DFT results

[r²SCAN] intermetallic Co₃CuAl₂(112̄0) surface (space group P3m1, No. 156), 3.9 Å slab: magnetic moment = 0.90 μB/atom
[LDA] magnesium vanadium nitride (MgVN₂) (space group R3̄m, No. 166): magnetic moment = 0.07 μB/atom
[GGA-PBEsol] scandium iron cobalt antimonide (ScFeCo₂Sb₂) (space group Pmn2₁, No. 31), (1 0 0) face, 8.3 Å slab: magnetic moment = 0.47 μB/atom
[rVV10] intermetallic UAu₂ (space group P6/mmm, No. 191) (remark: not the ground state): magnetic moment = 0.75 μB/atom
[r²SCAN] intermetallic Fe₅Ni (space group P1̄, No. 2): magnetic moment = 2.45 μB/atom
[HSE] intermetallic Rh₂CoAl, (112̄0) surface slab, about 8 Å thick, with nickel in place of the outermost aluminum: magnetic moment = 0.89 μB/atom
[LDA] chromium arsenide (Cr₂As) (space group P4/nmm, No. 129), (1 0 0) face, 10.5 Å slab (remark: doubtful): magnetic moment = 0.49 μB/atom
[TASK] intermetallic HfNbMnCo(1 1 0) surface (space group F4̄3m, No. 216), 4.3 Å slab: magnetic moment = 0.72 μB/atom
[r²SCAN] intermetallic Fe₂Co₃Ga(101̄0) surface (space group P3̄m1, No. 164), 10.3 Å slab: magnetic moment = 1.73 μB/atom
[GGA-PBEsol] Sr2CuP2O8 (space group C2/m), (001) surface, 12.6 Å film (remark: not the ground state): magnetic moment = 0.08 μB/atom
[GAM] K2MnHgCl6 (space group P-1) (remark: not the ground state): magnetic moment = 0.50 μB/atom
[GGA-PBEsol] lanthanum manganese iron silicide (LaMnFeSi₂) (space group I4̄m2, No. 119), (1 0 0) face, 7.9 Å slab: magnetic moment = 0.66 μB/atom
[HISS] gadolinium platinum aluminum germanide (GdPtAl₄Ge₂) (space group C2/m, No. 12): magnetic moment = 0.88 μB/atom
[GGA-PBEsol] NiTeO4 (space group Imma), (110) surface, 6.4 Å film (remark: not the ground state): magnetic moment = 0.11 μB/atom
[r²SCAN] GdPd₂SiGe (space group Cmcm, No. 63): magnetic moment = 1.43 μB/atom
[HSE] sodium nickelate(1 0 0) surface (space group Pmmn, No. 59), 5.6 Å slab: magnetic moment = 0.50 μB/atom
[r²SCAN] intermetallic ZrTaRu, (110) surface slab, about 11 Å thick, with cobalt in place of the outermost ruthenium: magnetic moment = 0.05 μB/atom
[r²SCAN+SOC] potassium vanadium bromide (K₂VBr₆) (space group Fm3̄m, No. 225), (1 1 1) face, 5.9 Å slab: magnetic moment = 0.11 μB/atom
[GAM] intermetallic NiPt, (001) surface slab, approximately 8 Å thick: magnetic moment = 0.63 μB/atom
[GGA-PBEsol] Li2PbMnCl6 (space group R-3): magnetic moment = 0.50 μB/atom
[BLYP] Cr5Al (space group Cmmm), (010) surface, 12.1 Å film (remark: doubtful): magnetic moment = 0.40 μB/atom
[r²SCAN] intermetallic FePt₃Cu₂ (space group Cmmm, No. 65): magnetic moment = 0.72 μB/atom
[LDA] CoZnSn, (100) film, about 10 Å thick (on the ordered crystal's own axes), with Fe for the outermost Co: magnetic moment = 0.31 μB/atom
[HSE] Rb₂CuCl₂Br₂(1 1 0) surface (space group Cmce, No. 64), 9.8 Å slab (remark: doubtful): magnetic moment = 0.14 μB/atom